{"formula": "OH-functionalized amorphous SiO2 (4.1 groups/nm²)", "case": "reaction (O)2AlCl* + H2O → (O)2Al(OH)* + HCl (co-reactant's ligand exchange; following O-H* + AlCl3 → O-AlCl2* + HCl and then O-H* + O-AlCl2* → (O)2AlCl* + HCl; the grafted Al is bonded to two O and one OH of the surface), 1.45 nm² supercell", "xc": "HSE06-D3(BJ)//r2SCAN+rVV10", "remark": "r2SCAN+rVV10 missed its lab check on barriers; a lower path may exist; no saddle was found; one patch of a glass that a learned potential made", "activation barrier (from the adsorbed state) [eV]": 1.86, "overall barrier (largest rise from any state to a later one, desorption included) [eV]": 1.86}
{"formula": "bare (001) surface of C54-TiSi2", "case": "surface Ti atom (bonded to H and 7 Si, and to C and Al of the adsorbate; 0.1 Å above the adsorbate-free surface's top heavy atom) beside reacted AlMeCl2 (inserted into a surface bond), adsorbed at a surface density of 0.64 × 10¹⁴ per cm²", "xc": "r2SCAN on r2SCAN+rVV10 geometries", "remark": "the thin slab distorts; the surface is metastable, as it has a lower form; other products may be lower", "Bader charge of Ti (ground state) [e]": 1.25, "Bader charge of Ti (with the core hole, counting its charge) [e]": 0.85}
{"formula": "a-HfO2 on a-Al2O3", "case": "Hf atom (bonded to 1 H at 1.98 Å and 6 O at 2.03 to 2.30 Å; bonded to the added H; 5.7 Å into the amorphous HfO2 from the other interface) at interstitial H (charge -1; 4.2 Å into the amorphous HfO2 from the interface) in a stack", "xc": "r2SCAN ΔSCF on HSE06 geometries", "remark": "atoms' shifts narrowly missed their lab check; one small model of the interface; includes a wider rearrangement of the stack; the frozen core made Hf's shifts 21% too large in test molecules", "core-level Hf 4f binding-energy shift (relative to the same atom without the defect) [eV]": -0.23}
{"formula": "rutile TiO2", "sg": "P42/mnm", "case": "Os on Ti's site, charge +2, spin 1, about C2h symmetry, nucleus: O with 1 Os at 1.95 Å and 2 Ti at 2.00 to 2.01 Å, 1.95 Å from the atom with the most spin, mean of 2 alike", "xc": "HSE06", "isotropic ¹⁷O hyperfine coupling a [MHz]": -4.05, "axial ¹⁷O hyperfine coupling b (A∥ = a + 2b) [MHz]": 6.04, "quadrupole coupling eQVzz/h of ¹⁷O [MHz]": -3.92, "field-gradient asymmetry η": 0.76, "net spin on the atom (in its Voronoi cell) [electrons]": 0.139, "net s spin on the atom (in its PAW sphere) [electrons]": 0.002}
{"formula": "the gas-phase ion-pair formation e⁻ + GaCl(NMe2) → GaCl⁻ + NMe2⁺ (rearranged) + e⁻", "xc": "ωB97M-V//ωB97X-D3(BJ)", "remark": "not checked against measurements", "thermochemical threshold energy at 0 K [eV]": 6.33}
{"formula": "gaseous SnMe2Et", "case": "name: ethyldimethyltin", "xc": "G0W0@ωB97X-D3(BJ)//ωB97X-D3(BJ)", "remark": "not checked against measurements", "binding energy of occupied level 13 (counted from the highest, with levels of like energy grouped) [eV]": 21.8, "binding energy of occupied level 14 (counted from the highest, with levels of like energy grouped) [eV]": 22.1, "binding energy of occupied level 15 (counted from the highest, with levels of like energy grouped) [eV]": 23.9}
{"formula": "[SiO2(C9H6NO)(OH)]²⁻ dianion in the aqueous phase", "case": "tetrahedral, singlet, ligand bound by 1 phenolic O; ligand, in any protonation state: 8-hydroxyquinolinate", "xc": "B3LYP-D4/C-PCM with no outer waters", "highest harmonic wavenumber [cm-1]": 3815}
{"formula": "chlorinated (-111)-oriented slab of monoclinic HfO2 with 9.2 × 10¹⁴ chlorine atoms per cm²", "case": "reaction Hf* + 4 Cl* + 2 H2O(g) → Hf vacancy + HfCl2(OH)2(g) + 2 HCl(g) at a top Hf atom (originally bonded to 4 O and 3 Cl), 1.31 nm² surface cell", "xc": "RPBE//r2SCAN+rVV10", "remark": "r2SCAN+rVV10 missed its lab check on which materials etch; includes the strain of a crowded layer; may include a rearrangement of the surface", "overall reaction energy per atom removed [eV]": -1.87}
{"formula": "monoclinic zirconia", "sg": "P21/c", "case": "Ca–Al complex (CaZr–AlZr), charge -3, atom: O with 1 Al at 1.83 Å, 1 Zr at 2.02 Å and 1 Ca at 2.33 Å, 1.8 Å from the defect", "xc": "r2SCAN ΔSCF", "remark": "such values missed their lab check", "core-level O 1s binding-energy shift (relative to the same site in the perfect crystal) [eV]": -1.22, "core-level O 1s binding-energy shift (relative to the mean over O's sites in the perfect crystal) [eV]": -1.45, "initial-state part of the O 1s shift (relative to the same site in the perfect crystal) [eV]": -1.46, "final-state (screening) part of the O 1s shift (relative to the same site in the perfect crystal) [eV]": 0.24}
{"formula": "clean p(2×2)-reconstructed Si(100) surface with asymmetric dimers", "case": "band of the rock of CH3 bonded to N (the highest in wavenumber of 3 such; 3 modes per cell) at the reacting site after the step HfCp(NMe2)3 → Hf(C5H5)(NMe2)2* + NMe2*, cell area 1.2 nm²", "xc": "r2SCAN+rVV10", "remark": "the product may have lower forms", "harmonic wavenumber of the band's lowest mode [cm-1]": 1233, "harmonic wavenumber of the band's highest mode [cm-1]": 1265, "harmonic wavenumber (as seen by a field normal to the surface) [cm-1]": 1263, "harmonic wavenumber (as seen by a field parallel to the surface) [cm-1]": 1242}
{"formula": "O interstitial near the amorphous Al2O3/amorphous InGaZnO4 interface", "case": "a-InGaZnO4, distance to interface 2: 3.0 Å, bonded neighbors at q = 0: 1 In, 1 O, 1 Zn, at q = -2: 1 Al, 2 In, 1 Zn", "xc": "HSE06", "remark": "one site in one model; includes a wider rearrangement of the stack; not converged with the cell's size; its depth differs with its charge; this method missed its lab check; includes rebonding", "mass-weighted displacement ΔQ between the charge states (0/-2) [amu^½ Å]": 23.3}
{"formula": "4H-silicon carbide", "case": "Si–Cl complex (SiC–ClC), 4H polytype, charge +2, spin 1/2, on the hexagonal site of C and the quasi-cubic site of C, about Cs symmetry, nucleus: C with 4 Si at 1.84 to 1.88 Å, 1.84 Å from the atom with the most spin, mean of 2 alike", "xc": "r2SCAN on HSE06 geometries", "remark": "in a test radical the isotropic part was over 25% off the all-electron value", "isotropic ¹³C hyperfine coupling a [MHz]": 26.8, "axial ¹³C hyperfine coupling b (A∥ = a + 2b) [MHz]": 1.99}
{"formula": "Si-doped layered hexagonal Zn0.67Mg0.33O with charge-compensating cation vacancies (Si on 2.08%, vacancies on 2.08% of cation sites), layers held flat", "case": "zero pressure, one Zn30Mg16SiO48 SQS", "xc": "r2SCAN+rVV10", "effective coordination number of O": 4.4, "mean bond length of O [Å]": 2.011}
{"formula": "bare Rh(111)", "case": "ordered monolayer of the alcohol C12H26O (R-OH → RO* + ½ H2, R = dodecyl), 4.6 molecules per nm², 2 per cell", "xc": "rev-vdW-DF2", "remark": "this kind of calculation missed its lab check", "monolayer thickness (from the uncoated surface's top atom to the molecules', not counting H) [Å]": 13.6}
{"formula": "Zr(cyclo[CCHCHCHCH])CpCl2 adsorbed on Al-terminated D023-ZrAl3(110)", "xc": "rev-vdW-DF2", "remark": "this method missed its lab check", "formation energy (against Zr(s), CH4(g), HCl(g) and H2(g)) [eV]": 5.54}
{"formula": "Si–N bond cleavage by aqueous OH⁻ in the silicon nitride cluster model Si(NH2)2(OH)-NHSiH3", "case": "1 M etchant, 6 more waters treated explicitly, associative channel", "xc": "ωB97M-V/SMD//B3LYP-D4", "remark": "this method missed its lab check; ωB97M-V's Si-N barriers are far below those from measured etch rates", "Gibbs energy barrier at 25 °C (largest rise from the reactants or any minimum reached first) [kJ/mol]": 53.4, "log10 of the Eyring rate per bond in s⁻¹ (25 °C, 1 mol/L of etchant)": 3.4, "log10 of the second-order Eyring rate constant per bond in L mol⁻¹ s⁻¹ (25 °C, dilute limit)": 4.2}
{"formula": "β-silicon nitride", "case": "P–P complex (PSi–PSi), total spin moment of 1 μB in the -1 charge state and 0 μB in the -2 charge state", "xc": "DD-r2SCAN", "remark": "it has rearranged away from the named sites; one charge is never the lowest (negative U); such values missed their lab check", "emission width at 0 K (hole capture at charge -2) [eV]": 0.66}
{"formula": "Ga interstitial near the amorphous Al2O3/amorphous InGaZn4O7 interface", "case": "0.2 Å into amorphous Al2O3 from interface 1, bonded to 4 O at charge +3 and to 3 O + 2 Zn at charge +1", "xc": "r2SCAN", "remark": "one site in one model; includes a wider rearrangement of the stack; the defect moves or rebonds away from this site; not converged with the cell's size; its depth differs with its charge; the same calculation in HSE06 missed its lab check", "effective correlation energy U (charge +2) [eV]": -1.16}
{"formula": "product complex for the gas-phase ligand-exchange reaction RuF5 + SiCl4 → RuClF4 + SiCl3F", "case": "quartet spin state", "xc": "ωB97M-V//ωB97X-D3(BJ)", "remark": "not checked against measurements", "enthalpy at 298 K relative to the separated reactants [kJ/mol]": -157.0}
{"formula": "h-BN", "sg": "P63/mmc", "case": "B on N's site, at the measured lattice, charge +1, spin 1/2, about C1 symmetry, nucleus: B with 2 N at 1.41 to 1.44 Å and 1 B at 1.83 Å, 1.83 Å from the atom with the most spin", "xc": "HSE06", "remark": "the state is in doubt; in a test radical the isotropic part was over 25% off the all-electron value", "principal ¹¹B hyperfine value (smallest in size) [MHz]": 107, "principal ¹¹B hyperfine value (middle in size) [MHz]": 107, "principal ¹¹B hyperfine value (largest in size) [MHz]": 158, "core-polarization part of the isotropic ¹¹B hyperfine coupling [MHz]": -15.2}
{"formula": "a-In-Zn-O (cation ratio In:Zn = 5:1)", "case": "In atom (bonded to 5 O; 3.81 Å from the defect) at an O vacancy (charge +2; the missing O was bonded to 3 In and 1 Zn; nearest metals In at 2.2 Å, In at 2.3 Å, Zn at 2.7 Å, In at 2.7 Å and In at 3.4 Å)", "xc": "r2SCAN", "remark": "not checked against measurements; a learned potential made the glass; without the cell's charged background, about 0.2 eV higher per unit of positive charge; with the core hole its sign may differ", "initial-state In 1s binding-energy shift (relative to its element's mean in the defect-free film) [eV]": -0.21, "initial-state In 1s binding-energy shift (relative to the same atom without the defect) [eV]": -0.10}
{"formula": "4H-SiC:Cd (P63mc, [Cd] = 3.0×10²¹ cm⁻³, 6.25% of C sites)", "case": "periodic neutral impurity centers of 3m symmetry, hexagonal site with a first shell of 4 Si, pristine r2SCAN lattice vectors, non-SOC calculation", "xc": "LAK on r2SCAN geometries", "remark": "not checked against measurements; the structure may be peculiar to so small a cell; another form is close in energy, and other methods may prefer it", "mean energy of the Cd p level in the conduction band (above the valence band edge) [eV]": 3.42, "bottom of the Cd p level in the conduction band (above the valence band edge) [eV]": 2.73, "top of the Cd p level in the conduction band (above the valence band edge) [eV]": 4.01, "filling of the Cd p level in the conduction band [%]": 0.0, "share on Cd of the Cd p level in the conduction band [%]": 31}
{"formula": "Nb-N bond breaking at the oxidized surface of niobium nitride (modeled by the cluster NbO(OH)2-NHNbO(OH)2) by an aqueous F⁻ etchant", "case": "3 extra explicit H2O, [etchant] = 1 M, incoming ligand coordinates to the metal first", "xc": "PBE0-D3(BJ)/SMD//B3LYP-D4", "remark": "this method missed its lab check; includes the metal's uptake of water; the metal may hold too few waters; forms with a further bridge, which can be much lower, were left out", "Gibbs energy of the reactant complex relative to the separated reactants (25 °C) [kJ/mol]": -58.3, "Gibbs energy of the second transition state relative to the separated reactants (Nb-N breaks, 25 °C) [kJ/mol]": -48.7}
{"formula": "SiCl3CH3 adsorbed on the Co(0001) surface", "xc": "r2SCAN+rVV10//rev-vdW-DF2", "remark": "the same calculation in rev-vdW-DF2 missed its lab check", "adsorption energy (negative if bound) [eV]": -0.59, "formation energy (against CH4(g), SiH4(g), HCl(g) and H2(g)) [eV]": -3.08}